{"formula": "Ti2IrN", "sg": "#166", "xc": "HISS", "volume per atom [Å³/atom]": 12.1}
{"formula": "BaMoO4", "sg": "#63", "case": "on the lattice of SrMoO4", "xc": "evGW@r2SCAN", "calculated Eg^dir [eV]": 6.946, "observed": "unstrained BaMoO4 (scheelite, I41/a): optical gap 4.3 eV (powder, solid-state synthesis at 900 C, crystallite size 154 nm, UV-Vis absorption)"}
{"formula": "BeZnGe2As4", "sg": "#82", "xc": "r²SCAN", "conduction-band effective mass [m_0]": 0.21}
{"formula": "KNa2ZnH5", "sg": "Immm", "case": "-1.5% biaxial strain in the (001) plane, other dimensions held", "xc": "r²SCAN", "calculated band gap [eV]": 1.31}
{"formula": "ZrW2Mo2C5", "sg": "#156", "xc": "WC", "remark": "doubtful: it includes the strain energy of another functional's geometry", "formation energy from the elements [eV atom⁻¹]": -0.22}
{"formula": "Au3AgZn4", "sg": "#166", "case": "at 10 GPa", "xc": "r²SCAN", "calculated band gap [eV]": 0.00}
{"formula": "ReB", "sg": "Pnma", "xc": "GGA-PBEsol", "DOS near EF (about ±0.2 eV) [states/eV per atom]": 0.501}
{"formula": "AlB2-type TiB2", "sg": "P6/mmm", "case": "-1.2% biaxial strain in the (10-10) plane", "xc": "PBEsol+DMFT", "maximum long-time d-shell magnetic moment in the paramagnetic phase [Bohr magnetons]": 0.038, "largest instantaneous d-electron local moment [Bohr magnetons]": 1.554, "quasiparticle mass enhancement 1/Z": 1.083}
{"formula": "InPtPd2", "sg": "#123", "xc": "HSE", "remark": "doubtful: it includes the strain energy of another functional's geometry", "formation energy from the elements [eV atom⁻¹]": -0.57}
{"formula": "Na5Sn2", "sg": "#166", "xc": "r²SCAN", "volume per atom [Å³/atom]": 26.9}
{"formula": "MgFePt2", "sg": "P4/mmm", "xc": "r²SCAN", "magnetic moment [μB/atom]": 0.93}
{"formula": "MgSnO3", "sg": "#155", "xc": "GGA-PBEsol", "volume per atom [Å³/atom]": 11.3}
{"formula": "MgZnSeS", "sg": "#33", "xc": "r²SCAN", "mean Se–neighbor distance (4 nearest neighbors) [Å]": 2.518}
{"formula": "ZrScV10", "sg": "#12", "xc": "r2SCAN+SOC", "volume per atom [Å³/atom]": 14.8}
{"formula": "NbS", "sg": "#187", "case": "+2% biaxial strain in the (10-10) plane", "xc": "N12-SX", "calculated band gap [eV]": 0.00}
{"formula": "AgZrTa", "sg": "#67", "xc": "PET-OMAD-S (machine-learned potential)", "remark": "without LO-TO splitting", "top zone-centre optical mode [cm^-1]": 179}